Simulation summary

Within HSE, Sc on Ga's site next to interstitial N in wurtzite GaN (space group P63mc) (charge +1, spin 1, about Cs symmetry, nucleus: Sc with 6 N at 2.03 to 2.64 Å, part of the defect, 2.12 Å from the atom with the most spin) (remark: not checked against measurements) is found to have an e²qQ/h of ⁴⁵Sc of -41.3 MHz and a quadrupolar asymmetry parameter η_Q of 0.29.